Formula  Symmetry  Case  Theory  Result
Hf2Au  I4/mmm  Zr incorporated on the Hf sublattice, 1-in-18 doping, with -0.75% equibiaxial strain parallel to (001)  PBEsol  cell parameter a 3.185 Å; c 11.69 Å; average bond length at the dopant site (12 nearest neighbors) 3.071 Å; change in average atomic volume 0.115 %
marcasite sodium superoxide  -  (010) surface, slab thickness = 13.9 Å  PBEsol  electronic density of states near the Fermi level (within about 0.2 eV) 1.155 states/eV per atom